{"formula": "Cu2PtLa", "sg": "R3m", "xc": "PBEsol", "volume per atom [Å3/atom]": 19}
{"formula": "PtRu4Hf", "sg": "F-43m", "xc": "r2SCAN", "volume per atom [Å3/atom]": 15}
{"formula": "Sn2PtNi", "sg": "P-3m1", "xc": "r2SCAN-L", "volume per atom [Å3/atom]": 19}
{"formula": "Mg3HgS4", "sg": "Cmmm", "xc": "r2SCAN", "volume per atom [Å3/atom]": 19}